r²SCAN+rVV10 predicts that a Ga atom occupying a Pb lattice site (Ga_Pb) (8-fold site) in PbZrO₃ [#55] (site fraction 1/8) has a net spin magnetic moment per cell of 1 μ_B and a maximum local spin moment of 0.182 μ_B.
vdW-DF-cx gives Si substituting for P in H6PNO4 [I-42d] (1 in 4) a net spin magnetic moment per cell of 1 μ_B.